Computed values

Crystal, Space group, Theory, Electronic dielectric constant, Lattice contribution to the static dielectric constant, Refractive index (RI), Birefringence, R (below Eg), αe [Å³ per formula unit]
LaYSe3, Pnma, r²SCAN and r²SCAN+rVV10, 8.02, 10.5, 2.83, 0.038, 0.229, 21.9